DFT results

rev-vdW-DF2 gives Ru(Me-amd)2(CO)2 adsorbed on Ru(0001) precovered with 5.7 NH per nm² (1.59 nm² cell, Me-amd: N,N'-dimethylacetamidinate) a length of the longest Ru-N bond within the adsorbed species of 2.20 Å, a length of the longest Ru-C bond within the adsorbed species of 2.11 Å and a length of the longest C-O bond within the adsorbed species of 1.20 Å.